First-principles data

We ran rev-vdW-DF2 on Co(C2H5)Cl adsorbed on the Co(0001) surface and found that its shortest bond from adsorbate Co to surface Co is 2.24 Å, its shortest bond from adsorbate C to surface Co is 2.23 Å, its shortest bond from adsorbate Cl to surface Co is 2.33 Å, its Co-C bond length within the adsorbate is 1.95 Å, its longest C-H bond length within the adsorbate is 1.14 Å and its C-C bond length within the adsorbate is 1.53 Å.